At the GGA-PBEsol level, Ag substituting for Pb in PbHgSSe (space group P3m1) (1 in 9) shows a substitution energy of 1.43 eV.